formula & symmetry & case & method & remark & result \\
\hline
diamond cubic Si & Fd-3m & Cl on Si's site, net spin 0 μB at charge +1 and 1 μB at charge 0 & HISS & the spin is unsure; may be a broken-symmetry spin state; other motions may carry the capture; such barriers missed their lab check, and real ones can be far lower & Eb (Marcus), electron capture, q = +1 0.07 eV; hole capture barrier from Marcus theory (initial charge state 0) 0.46 eV \\
beta-Si3N4 & - & silicon self-interstitial, μ_tot(q = 0) = 0 μB, μ_tot(q = -1) = 1 μB & HSE06 & the spin is unsure; a lower electronic state was found; one vibration describes it poorly; such barriers missed their lab check, and real ones can be far lower & Eb (Marcus), electron capture, q = 0 0.03 eV; hole capture barrier from Marcus theory (initial charge state -1) 1.30 eV \\
monoclinic HfO2 & P2_1/c & defect pair of interstitial hydrogen and nitrogen at the oxygen position, 3-fold Hf-coordinated O site, mean distance 2.08 Å, total magnetic moment 1 μB for q = +3 and 0 μB for q = +2, metastable configuration for q = +2 & DD-r2SCAN & one charge is never the lowest (negative U); it has rearranged away from the named sites; the pair isn't bound at some charges; the host also self-traps holes; such barriers missed their lab check, and real ones can be far lower & hole capture barrier from Marcus theory (initial charge state +2) 0.13 eV \\
monoclinic ZrO2 & P21/c & Si on Zr's site, net spin 1 μB at charge +1 and 0 μB at charge 0, in a metastable form at charge +1 & r2SCAN & from an extrapolated curve; such barriers missed their lab check, and real ones can be far lower & Eb (Marcus), electron capture, q = +1 1.80 eV \\
GaN & - & niobium at the gallium position, μ_tot(q = +2) = 0 μB, μ_tot(q = +1) = 1 μB & HSE06 & such barriers missed their lab check, and real ones can be far lower & Eb (Marcus), electron capture, q = +2 0.01 eV; classical hole capture barrier at charge +1 from the configuration coordinate diagram 1.11 eV; hole capture barrier from Marcus theory (initial charge state +1) 1.10 eV \\
alpha-Al2O3 & R-3c & interstitial Co, net spin 3 μB at charge +2 and 2 μB at charge +1 & r2SCAN & such barriers missed their lab check, and real ones can be far lower & Eb (Marcus), electron capture, q = +2 2.35 eV; classical hole capture barrier at charge +1 from the configuration coordinate diagram 0.43 eV; hole capture barrier from Marcus theory (initial charge state +1) 0.41 eV \\
InP & - & iridium at the indium position, μ_tot(q = +1) = 1 μB, μ_tot(q = 0) = 2 μB & r2SCAN & the spin is unsure; such barriers missed their lab check, and real ones can be far lower & Eb (Marcus), electron capture, q = +1 0.17 eV; hole capture barrier from Marcus theory (initial charge state 0) 0.31 eV \\
quartz (SiO2) & P3_221 & chromium at the silicon position, μ_tot(q = 0) = 2 μB, μ_tot(q = -1) = 3 μB & HSE06 & such barriers missed their lab check, and real ones can be far lower & Eb (Marcus), electron capture, q = 0 0.36 eV; classical hole capture barrier at charge -1 from the configuration coordinate diagram 2.03 eV; hole capture barrier from Marcus theory (initial charge state -1) 1.49 eV \\
diamond (C) & - & substitutional beryllium atom, μ_tot(q = 0) = 2 μB, μ_tot(q = -1) = 1 μB & DD-r2SCAN & the spin is unsure; the carrier changes its orbital on the way; such barriers missed their lab check, and real ones can be far lower & hole capture barrier from Marcus theory (initial charge state -1) 0.77 eV \\
4H-SiC & - & interstitial rhodium, net magnetization 2 μB (q = +1), 1 μB (q = 0), metastable geometry for q = +1 & r2SCAN & a lower electronic state was found; other motions may carry the capture; the carrier changes its orbital on the way; such barriers missed their lab check, and real ones can be far lower & Eb (Marcus), electron capture, q = +1 1.41 eV \\
HfSiO4 & I4_1/amd & hafnium-site vacancy, μ_tot(q = -2) = 0 μB, μ_tot(q = -3) = 1 μB & DD-r2SCAN & a lower electronic state was found; one charge is never the lowest (negative U); one vibration describes it poorly; such barriers missed their lab check, and real ones can be far lower & Eb (Marcus), electron capture, q = -2 0.18 eV; classical hole capture barrier at charge -3 from the configuration coordinate diagram 0.06 eV; hole capture barrier from Marcus theory (initial charge state -3) 0.12 eV \\
bixbyite In2O3 & Ia-3 & interstitial O, net spin 0 μB at charge +2 and 1 μB at charge +1, in a metastable form at charge +2 & HISS & a lower electronic state was found; one vibration describes it poorly; from an extrapolated curve; such barriers missed their lab check, and real ones can be far lower & Eb (Marcus), electron capture, q = +2 0.08 eV \\
AlN & - & defect pair of an aluminum-site vacancy and yttrium at the aluminum position, net magnetization 1 μB (q = -2), 0 μB (q = -3), metastable geometry for q = -3 & DD-r2SCAN & such barriers missed their lab check, and real ones can be far lower & Eb (Marcus), electron capture, q = -2 0.92 eV; hole capture barrier from Marcus theory (initial charge state -3) 1.19 eV \\
β-Ga2O3 & C2/m & carbon at the oxygen position, 3-fold Ga-coordinated O site, mean distance 1.91 Å, total magnetic moment 0 μB for q = +4 and 1 μB for q = +3, metastable configuration for q = +4 & HISS & it has rearranged away from the named sites; one charge is never the lowest (negative U); an unsure charge correction; such barriers missed their lab check, and real ones can be far lower & Eb (Marcus), electron capture, q = +4 0.10 eV \\
zinc-blende Si0.5Ge0.5 & - & defect pair of interstitial fluorine and a silicon-site vacancy, ordered alloy, total magnetic moment 0 μB for q = +1 and 1 μB for q = 0 & HSE06 & the same atoms are lower as another defect; the carrier changes its orbital on the way; such barriers missed their lab check, and real ones can be far lower & Eb (Marcus), electron capture, q = +1 0.53 eV; classical hole capture barrier at charge 0 from the configuration coordinate diagram 0.04 eV; hole capture barrier from Marcus theory (initial charge state 0) 0.04 eV \\
InGaZnO4 & P2/m & Sn on Ga's site next to a vacancy of O, with its cations ordered, on the O site with 2 Ga + 2 Zn neighbours at a mean 1.99 Å, net spin 0 μB at charge +3 and 1 μB at charge +2, in a metastable form at charge +3 & HISS & one charge is never the lowest (negative U); the pair isn't bound at some charges; such barriers missed their lab check, and real ones can be far lower & Eb (Marcus), electron capture, q = +3 0.13 eV; classical hole capture barrier at charge +2 from the configuration coordinate diagram 0.00 eV; hole capture barrier from Marcus theory (initial charge state +2) 0.00 eV \\